Calculated properties

When ditungsten carbide (010) (Pbcn) deposited on calcium metaantimonate (10-11) (P-31m) is calculated with r2SCAN+rVV10 (remark: this method failed a lab check: work of separation), the work of separation is 3.08 J/m².